DFT results

V atom inserted into amorphous Hf41Si11N48, relaxed from the largest voids, site-averaged; r²SCAN (remark: a learned potential made the glass); Bader charge of V (at the easiest hop's saddle): 0.98 e; Bader volume of V (at the easiest hop's saddle): 12.7 Å³; magnetic moment of V (at the easiest hop's saddle): 2.00 μB; distance from V to its nearest atom (at the easiest hop's saddle): 1.98 Å
NiSi2 (Fm-3m), V on Si's site; r²SCAN; Bader charge of V: 1.05 e; magnetic moment of V: 2.00 μB; relaxation volume: 0.6 Å³; shortest V-Ni distance: 2.46 Å; shortest V-Si distance: 2.64 Å
tantalum heminitride (P-31m), vanadium diffusion by exchange with a vacancy, substitutional on the Ta site, paired with V_Ta; r²SCAN; Bader charge of V (at the transition state): 0.90 e; magnetic moment of V (at the transition state): 0 μB; relaxation volume (at the transition state): -4.9 Å³; shortest V-N distance (at the transition state): 2.06 Å; shortest V-Ta distance (at the transition state): 2.57 Å
V atom inserted into amorphous Ru37Ta37N26, relaxed from the largest voids, site-averaged; r²SCAN (remark: a learned potential made the glass); Bader charge of V (at rest): 1.31 e; Bader volume of V (at rest): 9.2 Å³; magnetic moment of V (at rest): 0.6 μB; distance from V to its nearest atom (at rest): 1.97 Å
titanium monosilicide (Pnma), vanadium replacing silicon; r²SCAN; Bader charge of V: -0.16 e; magnetic moment of V: 1.10 μB; relaxation volume: 4.6 Å³; shortest V-Si distance: 2.46 Å; shortest V-Ti distance: 2.50 Å
molybdenum monocarbide (P-6m2), vanadium diffusion by exchange with a vacancy, substitutional on the Mo site, paired with V_Mo; r²SCAN; Bader charge of V (in the lowest state): 1.50 e; magnetic moment of V (in the lowest state): 0 μB; relaxation volume (in the lowest state): -4.2 Å³; shortest V-C distance (in the lowest state): 2.14 Å
Ta4N3 (I4/mmm), interstitial vanadium diffusion, rock-salt (B1) derivative with ordered vacancies; r²SCAN; Bader charge of V (in the lowest state): 0.45 e; magnetic moment of V (in the lowest state): 0 μB; relaxation volume (in the lowest state): 14.3 Å³; shortest V-N distance (in the lowest state): 2.18 Å; shortest V-Ta distance (in the lowest state): 2.27 Å